DFT results

At the SG4 level, Ag substituting for Au in Pt3Au in C2/m (1 in 9) shows a density of states within about 0.4 eV of the Fermi level of 1.157 states/eV per atom.

According to HSEsol, a (100) film of BaGaAlTe4 (about 8 Å thick (on the ordered crystal's own axes)) has a calculated band gap of 2.30 eV.

According to MS1, the Hf2TaRu(110) surface in P4/mmm (4.5 Å film) (remark: doubtful: it includes the strain energy of another functional's geometry) has a surface energy of 1.95 J/m².

At the hybrid DFT (HSE06) level, the Cu2HgGeS3Se(010) surface in Cm (3.9 Å film) shows a mean distance to the nearest neighbour of 2.249 Å, a distance between the film's outermost nuclei of 3.673 Å and a shortest distance between two atoms of 2.188 Å.

According to r2SCAN+D3(BJ), the point defect Ga(In) in CaZnIn in Pnma (1 in 8) has a density of states within about 0.4 eV of the Fermi level of 0.377 states/eV per atom.

According to DFT-PBEsol, Cu2ZnSiO4 in C2/m has an elastic Debye temperature of 503.9 K.

According to hybrid DFT (HSE06), the point defect Te(Cd)^0 (site 4 of 5) in Cd5ZnS3Te3 in Cm (36-atom cell, from the pure elements) (remark: doubtful: it includes the strain energy of another functional's geometry) has a formation energy of 2.69 eV.

According to SevenNet-0 (machine-learned potential), a neutral Ti vacancy (4-fold site) in BaTi4O6 in P4/mmm (33-atom cell, from the pure elements) has a formation energy of 2.52 eV.